Within SevenNet-l3i5+D3(BJ) (machine-learned potential), a neutral missing S atom (VS) (site 3 of 3) in GaIn7Se5S3 (P3m1) (48-atom simulation cell, with respect to the elemental phases) is found to have a ΔEf of 2.18 eV. Neutral antisite Nb on the Ru sublattice (NbRu) in Ru2WNbTa2 (Cmmm) (24-atom simulation cell, with respect to the elemental phases) was studied in HSE06 (remark: doubtful: it includes the strain energy of another functional's geometry), where its ΔEf equals 0.07 eV. A neutral missing Zn atom (VZn) (site 4 of 4) in Zn2SSe (Pmc21) (32-atom simulation cell, with respect to the elemental phases) was studied in PBEsol+D3(BJ) (remark: doubtful: it includes the strain energy of another functional's geometry), where its ΔEf equals 3.66 eV. Within PBEsol, a neutral missing Si atom (VSi) (next to 5 Si, 2 Ta and 3 W) in WTaSi4 (C2/m) (36-atom simulation cell, with respect to the elemental phases) is found to have a ΔEf of 3.17 eV. Within LDA, a neutral missing Sn atom (VSn) in SnPbZn2Rb4 (Amm2) (32-atom simulation cell, with respect to the elemental phases) (remark: doubtful: it includes the strain energy of another functional's geometry) is found to have a ΔEf of 1.78 eV. A neutral missing Cu atom (VCu) (next to 10 Cu and 2 P) in Cu7P (Fm-3m) (P-rich limit, 32-atom supercell) was studied in PBEsol, where its ΔEf equals 0.74 eV. Within SCAN+rVV10, neutral antisite Nb on the Ti sublattice (NbTi) in Nb3TiCN3 (Pm-3m) (32-atom simulation cell, with respect to the elemental phases) (remark: doubtful: it includes the strain energy of another functional's geometry) is found to have a ΔEf of 1.48 eV. A neutral missing vanadium atom (Va_{V}) (site 2 of 4) in V8NbHf3 (Cm) (36-atom simulation cell, with respect to the elemental phases) was studied in PBEsol (remark: doubtful: it relaxed to a cell whose proportions differ from the given one's by over 8%), where its ΔEf equals 1.91 eV. A neutral Sn self-interstitial (Sn_{i}) in Sn2GaTi6 (P31m) (27-atom simulation cell, with respect to the elemental phases) was studied in rev-vdW-DF2 (remark: doubtful: it includes the strain energy of another functional's geometry), where its ΔEf equals 3.60 eV. Within LDA, a neutral Ge interstitial in Co3NiGe8 (C2) (36-atom cell, from the pure elements) (remark: doubtful: it includes the strain energy of another functional's geometry) is found to have a ΔEf of 2.06 eV. Within PBEsol, a neutral missing O atom (VO) (next to 1 Fe) in Fe2YO4 (C2/m) (28-atom simulation cell, with respect to the elemental phases) (remark: doubtful: a label or description may not fit the structure that was computed) is found to have a ΔEf of 3.33 eV. Within r2SCAN+rVV10, a neutral Pb self-interstitial (Pb_{i}) in PbPt5Si (P4/mmm) (28-atom simulation cell, with respect to the elemental phases) is found to have a ΔEf of 4.23 eV. A neutral missing Nb atom (VNb) (next to 3 Nb and 5 Ru) in RuNb2 (P-3m1) (Ru-rich limit, 54-atom supercell) was studied in r2SCAN, where its ΔEf equals 2.75 eV. Within SCAN+rVV10, a neutral missing Fe atom (VFe) in AlPd6Fe (P4/mmm) (32-atom simulation cell, with respect to the elemental phases) (remark: doubtful: it includes the strain energy of another functional's geometry) is found to have a ΔEf of 2.09 eV. Neutral O in an interstitial position (O_{i}) in Ga3ZnY3Ge2 (P31m) (27-atom simulation cell, with respect to the elemental phases) was studied in SevenNet-l3i5 (machine-learned potential), where its ΔEf equals -3.02 eV. A neutral Cu vacancy (6-fold site) in Zr2Cu2P3 (P-1) (28-atom cell, from the pure elements) was studied in LDA (remark: doubtful: it includes the strain energy of another functional's geometry), where its ΔEf equals 0.63 eV. Within OFR2, a neutral missing C atom (Va_{C}) (next to 3 V and 3 Zr) in V3ZrC4 (R-3m) (32-atom simulation cell, with respect to the elemental phases) (remark: doubtful: it includes the strain energy of another functional's geometry) is found to have a ΔEf of 0.66 eV. A neutral Hf vacancy in HfTi2Ge2 (P4/mbm) (30-atom cell, from the pure elements) was studied in HSE06 (remark: doubtful: it includes the strain energy of another functional's geometry), where its ΔEf equals 3.39 eV. Within r2SCAN+D3(BJ)-ATM, a neutral missing Ga atom (VGa) (site 1 of 6) in a sheet of Ga6Se5S (36-atom simulation cell, with respect to the elemental phases) (remark: doubtful: it includes the strain energy of another functional's geometry) is found to have a ΔEf of 3.12 eV. A neutral missing In atom (VIn) (site 1 of 5) in Ga2In5P6As (R3m) (42-atom simulation cell, with respect to the elemental phases) was studied in MACE-MPA-0+D3(BJ) (machine-learned potential), where its ΔEf equals 3.04 eV. A neutral B interstitial in Sc4BiTe2Se (P2/m) (32-atom cell, from the pure elements) was studied in PBEsol, where its ΔEf equals 2.09 eV. A neutral S vacancy (site 3 of 4) in TaNb2MoS8 (Pmm2) (24-atom cell, from the pure elements) was studied in rVV10, where its ΔEf equals 3.12 eV. A neutral O vacancy (site 8 of 8) in Cd4Sn5GeO16 (P-1) (26-atom cell, from the pure elements) was studied in r2SCAN, where its ΔEf equals 3.11 eV. Within HSE06+D3(BJ), a neutral Sn interstitial in HfSn3S6Se2 (P3m1) (36-atom cell, from the pure elements) (remark: doubtful: it includes the strain energy of another functional's geometry) is found to have a ΔEf of 0.57 eV. Within HSE06, a neutral Zn vacancy in PtAu2Zn (P4/mmm) (32-atom cell, from the pure elements) (remark: doubtful: it includes the strain energy of another functional's geometry) is found to have a ΔEf of 1.72 eV. Within LAK, neutral antisite Pb on the Sn sublattice (PbSn) (next to 6 Se) in Sn2Pb3Se4Te (Cm) (30-atom simulation cell, with respect to the elemental phases) (remark: doubtful: it includes the strain energy of another functional's geometry) is found to have a ΔEf of -0.68 eV. A neutral missing Ge atom (VGe) in Sr5Ge2Sb (Fmmm) (32-atom simulation cell, with respect to the elemental phases) was studied in PBEsol, where its ΔEf equals 2.37 eV. Within HSE06, neutral antisite Rh on the Au sublattice (RhAu) in AuRhMg2 (Fm-3m) (32-atom simulation cell, with respect to the elemental phases) (remark: doubtful: it includes the strain energy of another functional's geometry) is found to have a ΔEf of -0.72 eV. Within PET-MAD-S 1.6+D3(BJ) (machine-learned potential), a neutral missing F atom (VF) (2-fold site) in Tl2FrF7 (Cmmm) (30-atom simulation cell, with respect to the elemental phases) is found to have a ΔEf of 3.30 eV. Within HSE06, a neutral missing O atom (Va_{O}) in A-site-ordered perovskite V4Cu3AgO12 (40-atom simulation cell, with respect to the elemental phases) (remark: doubtful: it includes the strain energy of another functional's geometry) is found to have a ΔEf of -2.70 eV. Within HSE06, a neutral Pd vacancy (site 4 of 4) in Mg2TaPd9 (P4/mmm) (24-atom cell, from the pure elements) (remark: doubtful: it includes the strain energy of another functional's geometry) is found to have a ΔEf of 1.96 eV. Neutral antisite Ca on the Ba sublattice (CaBa) (site 1 of 3) in CaBa3 (C2/m) (Ba-rich limit, 32-atom supercell) was studied in PBEsol, where its ΔEf equals -0.12 eV.